Calculated properties

compound, system, theory, remark, net Ru GPC at 300 °C [atoms/nm²], net Ru GPC at 400 °C [atoms/nm²]
thermal ALD of Ru on Ru(0001) using Ru(acac)2(CO)2 and H2, "doses: 10 Pa for 2 s then 100 Pa for 10 s, with 5 s purges, acac: acetylacetonate", a mean-field microkinetic model on r2SCAN+rVV10//rev-vdW-DF2 (worse than guessing on published processes), "this model missed its lab check; the model has no sink for the precursor's carbon, so any that stays limits growth; self-limited growth", 1.4, 1.6